Relaxed structures from a DFT study of a vacancy of Ca next to interstitial H in CaF2 (Fm-3m)

They can include metastable forms, forms that only their symmetry keeps from distorting, and reference structures, such as a clean host or a free molecule. Many lattices were held, and may come from another functional. Learned potentials proposed many of the starting structures, and made any amorphous part.

A supercell with the defect (23 Ca, 48 F and 1 H atoms, charge -1), relaxed in r2SCAN:
72
Lattice="2.7193 5.4386 8.1578 -5.4386 -2.7193 8.1578 10.8771 -2.7193 2.7193" pbc="T T T"
Ca 2.735 0.018 2.722
F 4.086 -1.376 4.025
F 6.79 -1.352 4.012
F 9.514 -1.349 3.953
F -1.289 -1.347 4.085
F 1.393 -1.343 4.082
F 4.091 1.336 4.087
F 1.39 1.386 4.101
Ca 8.134 -2.717 5.445
Ca 0.019 0.008 5.442
Ca 2.735 -2.667 5.46
Ca 5.446 -0.038 5.478
Ca 2.733 2.711 5.455
F 3.954 -1.239 6.679
F 6.927 -1.248 6.657
F 1.33 -1.368 6.809
F 9.575 -1.381 6.765
F -1.322 -1.339 6.791
F 1.384 1.376 6.813
F 4.097 1.401 6.811
F 6.785 1.416 6.818
Ca -5.385 -2.7 8.14
Ca -0.012 -2.701 8.146
H 4.305 -3.849 8.153
Ca 8.083 -0.07 8.162
Ca 2.768 -0.016 8.166
Ca 0.007 2.707 8.169
Ca 5.443 2.743 8.159
F 4.141 -4.003 9.272
F 1.401 -4.105 9.495
F 1.292 -1.377 9.512
F 9.571 -1.365 9.502
F -1.384 -1.341 9.516
F 9.475 1.316 9.512
F -1.351 1.371 9.523
F 1.365 1.353 9.528
F 4.085 1.433 9.516
F 12.208 1.411 9.53
F 1.375 4.077 9.512
F 4.095 4.119 9.52
F 6.82 4.11 9.5
F 6.92 -4.196 9.643
F -4.101 -1.352 9.577
F 6.776 1.424 9.553
F 3.937 -1.208 9.673
F 6.905 -1.225 9.67
Ca 8.118 -2.707 10.846
Ca 2.714 -2.661 10.86
Ca -0.008 -0.003 10.88
Ca 5.437 -0.018 10.876
Ca 2.725 2.73 10.88
Ca 8.15 2.719 10.882
F 1.368 -1.345 12.236
F -1.381 1.299 12.247
F 1.345 1.367 12.232
F 4.073 1.38 12.247
F 9.515 1.367 12.171
F 4.079 -1.36 12.306
F 6.804 -1.361 12.312
F 6.8 1.356 12.355
Ca 5.434 -2.724 13.596
Ca 2.7 0.01 13.591
Ca 8.208 0.001 13.618
Ca -0.02 2.773 13.593
F 9.663 1.22 14.805
F 4.117 1.332 14.95
F 1.373 1.392 14.946
F 4.032 -1.397 14.965
F 6.764 -1.325 14.985
F -1.374 1.332 14.95
F 6.865 1.416 15.174
Ca 5.311 -0.124 16.316

A supercell with the defect (39 Ca, 80 F and 1 H atoms, charge -1), relaxed in r2SCAN:
120
Lattice="-5.4386 8.1578 8.1578 -8.1578 8.1578 -5.4386 -8.1578 -5.4386 8.1578" pbc="T T T"
Ca -8.17 8.163 -5.416
F -6.81 6.799 -4.08
F -6.79 4.076 -1.36
F -4.07 4.074 -1.362
F -9.448 6.801 -1.356
F -6.772 6.793 -1.366
F -9.445 9.512 -1.368
Ca -8.158 2.724 0.009
Ca -2.736 2.719 0.02
Ca -5.434 5.429 0.006
Ca -10.883 5.475 0.005
Ca -8.13 8.159 -0.009
Ca -10.913 10.843 -0.008
F -6.801 1.346 1.311
F -4.09 1.358 1.306
F -9.445 6.809 1.347
F -9.445 9.509 1.337
F -12.243 12.315 1.348
F -1.355 1.373 1.351
F -12.261 4.013 1.364
F -9.522 4.076 1.366
F -6.803 4.08 1.358
F -4.074 4.081 1.36
F -6.754 6.8 1.357
F -12.092 6.648 1.501
F -12.098 9.663 1.491
Ca -8.152 0.066 2.748
Ca -10.88 2.716 2.723
Ca -13.538 5.449 2.703
Ca -8.156 5.441 2.716
Ca -10.909 8.166 2.671
Ca -13.589 10.852 2.678
Ca -2.748 0.006 2.765
Ca -5.437 2.695 2.768
F -3.944 1.498 3.943
F -3.938 -1.497 3.958
F -6.948 1.507 3.955
F -14.96 6.79 3.963
F -9.589 1.341 4.092
F -12.269 1.359 4.081
F -14.946 4.077 4.081
F -12.229 4.076 4.08
F -9.522 4.075 4.083
F -6.788 4.151 4.085
F -4.084 4.161 4.085
F -9.53 6.788 4.068
F -6.804 6.836 4.071
F -14.957 9.501 4.15
F -12.247 9.501 4.128
F -9.529 9.526 4.063
F -14.949 12.231 4.08
F -12.228 12.239 4.08
F -14.961 14.961 4.081
F -12.256 6.791 4.165
F -6.723 -1.274 4.319
H -6.559 -1.111 5.44
Ca -10.889 -0.002 5.439
Ca -13.594 2.72 5.441
Ca -8.123 2.714 5.443
Ca -16.313 5.439 5.424
Ca -10.871 5.432 5.443
Ca -5.442 5.472 5.437
Ca -8.202 8.14 5.422
Ca -13.595 8.16 5.447
Ca -10.89 10.867 5.424
Ca -13.6 13.593 5.438
Ca -16.302 10.875 5.451
F -6.73 -1.276 6.576
F -6.833 -4.019 6.803
F -9.478 -1.382 6.797
F -9.583 1.343 6.794
F -12.245 1.356 6.801
F -14.913 4.089 6.802
F -12.227 4.08 6.803
F -9.512 4.077 6.812
F -6.791 4.156 6.791
F -17.663 6.79 6.787
F -14.952 6.794 6.766
F -9.526 6.795 6.778
F -6.805 6.835 6.796
F -17.68 9.497 6.802
F -14.957 9.51 6.835
F -12.246 9.519 6.799
F -9.53 9.515 6.774
F -17.685 12.173 6.814
F -14.953 12.235 6.8
F -6.942 1.508 6.937
F -12.233 6.792 6.87
Ca -8.147 0.062 8.137
Ca -10.867 2.724 8.158
Ca -13.579 5.446 8.183
Ca -8.146 5.442 8.158
Ca -16.323 8.145 8.158
Ca -10.877 8.164 8.166
Ca -19.035 10.88 8.162
F -9.519 -1.34 9.51
F -12.221 1.362 9.516
F -9.508 1.373 9.516
F -14.917 4.092 9.526
F -12.205 4.082 9.52
F -9.503 4.085 9.534
F -17.681 6.795 9.518
F -14.953 6.81 9.504
F -9.529 6.799 9.46
F -17.676 9.491 9.514
F -14.961 9.523 9.535
F -20.4 9.577 9.525
F -12.246 6.794 9.656
Ca -16.33 5.438 10.85
Ca -10.873 -0.004 10.882
Ca -13.583 2.724 10.862
Ca -10.807 5.452 10.905
Ca -19.047 8.154 10.869
F -12.231 1.415 12.231
F -14.988 4.06 12.227
F -12.265 4.144 12.238
F -17.656 6.797 12.231
F -14.917 6.775 12.229
Ca -13.712 5.339 13.599
F -15.003 4.063 14.96

A supercell with the defect (23 Ca, 48 F and 1 H atoms, charge -1), relaxed in HSE06:
72
Lattice="2.7193 5.4386 8.1578 -5.4386 -2.7193 8.1578 10.8771 -2.7193 2.7193" pbc="T T T"
Ca 2.734 0.02 2.721
F 4.085 -1.377 4.02
F 6.792 -1.351 4.009
F 9.512 -1.352 3.954
F -1.287 -1.349 4.085
F 1.395 -1.341 4.082
F 4.093 1.335 4.086
F 1.389 1.387 4.102
Ca 8.133 -2.717 5.445
Ca 0.019 0.008 5.441
Ca 2.735 -2.663 5.46
Ca 5.447 -0.039 5.477
Ca 2.734 2.71 5.456
F 6.926 -1.251 6.655
F 3.954 -1.234 6.674
F 1.328 -1.369 6.808
F 9.577 -1.382 6.762
F -1.322 -1.337 6.791
F 1.386 1.377 6.812
F 4.097 1.401 6.811
F 6.786 1.417 6.82
Ca -5.388 -2.699 8.139
Ca -0.013 -2.7 8.145
H 4.305 -3.85 8.157
Ca 8.08 -0.073 8.16
Ca 2.77 -0.017 8.165
Ca 0.006 2.705 8.168
Ca 5.442 2.743 8.159
F 4.139 -4.003 9.282
F 1.397 -4.108 9.493
F 1.291 -1.38 9.512
F 9.571 -1.367 9.5
F -1.388 -1.341 9.516
F 1.364 1.35 9.527
F 9.474 1.316 9.511
F -1.35 1.37 9.522
F 4.086 1.436 9.516
F 12.205 1.407 9.53
F 1.375 4.077 9.512
F 4.094 4.12 9.518
F 6.82 4.113 9.497
F 6.92 -4.199 9.644
F -4.101 -1.348 9.578
F 6.772 1.424 9.557
F 3.934 -1.207 9.674
F 6.903 -1.226 9.666
Ca 8.115 -2.707 10.842
Ca 2.716 -2.664 10.859
Ca -0.008 -0.004 10.879
Ca 5.436 -0.02 10.875
Ca 2.726 2.73 10.879
Ca 8.149 2.719 10.881
F 1.368 -1.345 12.236
F -1.382 1.294 12.247
F 1.347 1.368 12.23
F 4.072 1.379 12.246
F 9.514 1.366 12.168
F 4.081 -1.36 12.308
F 6.802 -1.361 12.31
F 6.802 1.359 12.368
Ca 5.434 -2.723 13.596
Ca 2.701 0.01 13.59
Ca 8.211 -0.001 13.618
Ca -0.021 2.774 13.593
F 9.667 1.217 14.802
F 4.126 1.333 14.948
F 1.374 1.391 14.945
F 4.031 -1.399 14.966
F 6.765 -1.316 14.985
F -1.374 1.332 14.95
F 6.876 1.427 15.198
Ca 5.308 -0.126 16.319

A supercell with the defect (23 Ca, 48 F and 1 H atoms, charge -1), relaxed in PBEsol:
72
Lattice="2.7193 5.4386 8.1578 -5.4386 -2.7193 8.1578 10.8771 -2.7193 2.7193" pbc="T T T"
Ca 2.735 0.02 2.721
F 4.085 -1.378 4.019
F 6.79 -1.352 4.01
F 9.513 -1.351 3.955
F -1.286 -1.348 4.085
F 1.396 -1.341 4.081
F 4.094 1.336 4.085
F 1.391 1.385 4.103
Ca 8.136 -2.717 5.443
Ca 0.02 0.008 5.442
Ca 2.731 -2.659 5.456
Ca 5.447 -0.037 5.475
Ca 2.734 2.71 5.456
F 6.934 -1.243 6.647
F 3.947 -1.225 6.667
F 1.327 -1.37 6.808
F 9.578 -1.382 6.764
F -1.321 -1.337 6.79
F 1.385 1.377 6.813
F 4.097 1.403 6.81
F 6.785 1.417 6.819
Ca -5.383 -2.703 8.144
Ca -0.014 -2.701 8.145
H 4.302 -3.852 8.158
Ca 8.083 -0.071 8.159
Ca 2.768 -0.014 8.165
Ca 0.007 2.706 8.168
Ca 5.442 2.743 8.159
F 4.133 -4.008 9.294
F 1.393 -4.109 9.493
F 1.29 -1.379 9.511
F 9.571 -1.368 9.5
F -1.387 -1.341 9.516
F 9.475 1.315 9.511
F -1.349 1.372 9.523
F 1.363 1.351 9.528
F 4.087 1.438 9.515
F 12.205 1.404 9.53
F 1.375 4.075 9.514
F 4.093 4.12 9.519
F 6.818 4.114 9.497
F -4.101 -1.349 9.581
F 6.772 1.424 9.556
F 6.928 -4.207 9.652
F 3.926 -1.197 9.682
F 6.91 -1.22 9.672
Ca 8.117 -2.707 10.844
Ca 2.712 -2.66 10.863
Ca -0.007 -0.004 10.879
Ca 5.437 -0.018 10.877
Ca 2.725 2.729 10.879
Ca 8.149 2.72 10.881
F 1.369 -1.345 12.235
F -1.383 1.294 12.246
F 1.347 1.367 12.23
F 4.071 1.379 12.244
F 9.513 1.367 12.167
F 4.082 -1.36 12.31
F 6.802 -1.363 12.309
F 6.802 1.359 12.366
Ca 5.436 -2.724 13.597
Ca 2.702 0.011 13.59
Ca 8.214 -0.004 13.613
Ca -0.018 2.772 13.593
F 9.676 1.211 14.795
F -1.374 1.331 14.949
F 4.121 1.333 14.947
F 1.373 1.39 14.945
F 4.03 -1.398 14.967
F 6.764 -1.32 14.984
F 6.868 1.422 15.184
Ca 5.305 -0.129 16.319

A supercell with the defect (23 Ca, 48 F and 1 H atoms, charge -1), relaxed in RPBE:
72
Lattice="2.7193 5.4386 8.1578 -5.4386 -2.7193 8.1578 10.8771 -2.7193 2.7193" pbc="T T T"
Ca 2.735 0.02 2.721
F 4.088 -1.376 4.028
F 6.797 -1.351 4.02
F 9.512 -1.351 3.96
F -1.296 -1.346 4.083
F 1.395 -1.34 4.083
F 4.091 1.336 4.089
F 1.383 1.392 4.099
Ca 0.017 0.01 5.442
Ca 2.744 -2.666 5.465
Ca 8.123 -2.717 5.456
Ca 5.449 -0.051 5.487
Ca 2.733 2.714 5.455
F 3.982 -1.262 6.704
F 6.886 -1.293 6.693
F 1.333 -1.366 6.807
F 9.563 -1.376 6.763
F -1.328 -1.34 6.791
F 1.383 1.378 6.811
F 4.095 1.396 6.809
F 6.787 1.404 6.818
Ca -5.391 -2.689 8.134
Ca -0.01 -2.702 8.145
H 4.334 -3.82 8.157
Ca 8.067 -0.086 8.16
Ca 2.779 -0.027 8.165
Ca 0.008 2.705 8.17
Ca 5.444 2.74 8.159
F 4.16 -3.979 9.292
F 1.404 -4.106 9.499
F 1.3 -1.376 9.51
F 9.558 -1.367 9.502
F -1.386 -1.343 9.512
F 1.367 1.349 9.527
F 9.477 1.314 9.513
F -1.353 1.371 9.522
F 4.088 1.427 9.516
F 12.21 1.415 9.528
F 1.373 4.08 9.513
F 4.094 4.119 9.516
F 6.824 4.106 9.501
F 6.89 -4.172 9.613
F -4.099 -1.347 9.572
F 6.861 -1.268 9.628
F 3.964 -1.237 9.642
F 6.778 1.41 9.557
Ca 8.103 -2.705 10.833
Ca 2.725 -2.664 10.853
Ca -0.008 -0.005 10.879
Ca 5.437 -0.03 10.864
Ca 2.726 2.73 10.879
Ca 8.152 2.715 10.884
F 1.368 -1.349 12.236
F -1.38 1.303 12.248
F 1.345 1.371 12.231
F 4.075 1.378 12.245
F 9.515 1.365 12.179
F 4.08 -1.358 12.298
F 6.803 -1.357 12.3
F 6.802 1.357 12.361
Ca 5.431 -2.72 13.593
Ca 2.702 0.012 13.588
Ca 8.21 0.009 13.624
Ca -0.031 2.783 13.593
F 9.637 1.248 14.834
F 4.133 1.337 14.949
F 1.375 1.387 14.946
F 4.029 -1.396 14.965
F 6.767 -1.308 14.979
F -1.369 1.337 14.951
F 6.898 1.45 15.186
Ca 5.318 -0.117 16.319
